{"formula": "WS", "sg": "P-6m2", "xc": "DFT (PBEsol)", "elastic constant C13 [GPa]": 229.0, "elastic constant C33 [GPa]": 337.3, "elastic constant C44 [GPa]": 79.00, "Poisson's ratio (Hill average)": 0.359, "longitudinal speed of sound in a polycrystal [km/s]": 5.173, "transverse speed of sound in a polycrystal [km/s]": 2.425}
{"formula": "LaRhGe", "sg": "#187", "xc": "DFT (PBEsol)", "elastic constant C13 [GPa]": 78.03, "elastic constant C33 [GPa]": 96.07, "elastic constant C44 [GPa]": 27.04, "Drude plasma energy (mean over directions) [eV]": 4.277, "Drude plasma energy (in the basal plane) [eV]": 4.465, "Drude plasma energy (along c) [eV]": 3.874}
{"formula": "NbRu3Co2", "sg": "#187", "xc": "DFT (PBEsol)", "elastic constant C13 [GPa]": 173.1, "elastic constant C33 [GPa]": 485.0, "elastic constant C44 [GPa]": 75.31, "largest spin moment on one atom [μB]": 1.032, "Poisson's ratio (Hill average)": 0.362, "longitudinal speed of sound in a polycrystal [km/s]": 5.893}
{"formula": "PbLa2SnO6", "sg": "#146", "xc": "hybrid DFT (HSE06)", "elastic constant C13 [GPa]": 71.21, "elastic constant C33 [GPa]": 76.12, "elastic constant C44 [GPa]": 42.79, "Poisson's ratio (Hill average)": 0.324, "longitudinal speed of sound in a polycrystal [km/s]": 4.469, "transverse speed of sound in a polycrystal [km/s]": 2.279}